First-principles data

Formula & Space group & Case & Theory & Remark & Result \\
\hline
tetragonal P42/nmc phase of HfO2 with Sr on 3.12% of the cation sublattice, 1.56% of O sites vacant for charge compensation and a further 3.12% vacant without compensation & - & stress-free, Hf31SrO61 SQS supercell, one configuration & r2SCAN+rVV10 & the tetragonal cell is distorted, and is tetragonal only on average & density (ρ) 10.338 g cm⁻³; effective infrared-active mode frequency 259 1/cm \\
Ir & Fm-3m, cubic & randomly distributed substitutional Ag on Ir sites, 2.9 defects per 100 lattice sites & PBEsol & - & D_calc 22.3 g cm⁻³; volume dilatation referred to a perfect lattice of as many sites (uncertain by no less than 0.5 percentage points) 0.4 % \\